Simulation summary

Within r2SCAN, FePd6Cu2 (C2/m, No. 12) is found to have a Drude plasma frequency of 4.22 eV, a root-mean-square Fermi velocity of 4.61 ×10⁵ m/s, a figure of merit ρ0λ of 16.2 ×10⁻¹⁶ Ω m², a minimum unscreened plasma frequency of 3.94 eV, a largest principal plasma frequency of 4.69 eV and a resistivity × MFP along the best axis of 14.8 ×10⁻¹⁶ Ω m².
Within r2SCAN, Ba2PdTeO6 (C2/m, No. 12) is found to have a mean atomic spin moment of palladium including its induced spin density of 2 μ_B.
Within r2SCAN+rVV10, P2S3 (Pmn21) is found to have an energy above hull (E_hull) of 43 meV atom⁻¹, a cohesion energy of 3.43 eV/atom and a crystallographic density Dx of 2.12 g cm⁻³.
Within r2SCAN, BaLaGe2 (Cmcm, No. 63) is found to have a C44 of 25.3 GPa, a C55 of 49.3 GPa and a C66 of 31.0 GPa.
Within r2SCAN, MnCoAl2 (P4/mmm, No. 123) is found to have a colour parameter L* of 73, a color coordinate a* of 1, a CIELAB yellow-blue coordinate b* of 1 and a chroma C* of 2.
wolframite-type MnReO4 (P2/c, No. 13) was studied in r2SCAN+U, where its Mn spin moment magnitude (with SOC) equals 4.09 μ_B and its Re spin moment magnitude (with SOC) equals 0.30 μ_B.
Within r2SCAN, Hf3CoIn (P21/m) is found to have a Hf 5d contribution to N(EF) in states per eV per Hf atom of 0.70, a Co 3d contribution to N(EF) in states per eV per Co atom of 0.61, an In 5s contribution to N(EF) in states per eV per In atom of 0.047 and an In 5p contribution to N(EF) in states per eV per In atom of 0.42.
Within r2SCAN+rVV10 shifted to the HSE06 gap, WMoTe3Se (P-6m2) is found to have an ordinary refractive index at 589 nm of 4.96 and a refractive index nc at 589 nm of 3.85.
Within r2SCAN, Zr3Ru4Ga (P4/mmm, No. 123) is found to have a Drude plasma frequency of 4.37 eV, a root-mean-square Fermi velocity of 7.29 ×10⁵ m/s, a figure of merit ρ0λ of 19.4 ×10⁻¹⁶ Ω m², a minimum unscreened plasma frequency of 3.53 eV, a largest principal plasma frequency of 4.73 eV and a resistivity × MFP along the best axis of 16.8 ×10⁻¹⁶ Ω m².
LaCe2PbSn6 (Cmmm, No. 65) was studied in r2SCAN, where its g(EF) equals 0.53 per eV per atom.
Within r2SCAN, GaSnTaO6 (P-31c, No. 163) is found to have a Pugh's ratio B/G of 2.06, a longitudinal elastic wave velocity (vl) of 6.79 km/s, a transverse sound velocity of 3.68 km/s, a mean acoustic wave velocity of 4.11 km/s, a Debye temperature θD of 549 K and a theoretical minimum κL of 1.6 W/mK.
Sc6RhZn3 (P21/m, No. 11) was studied in r2SCAN, where its dNN(Sc–Rh) equals 2.67 Å and its dNN(Sc–Zn) equals 2.75 Å.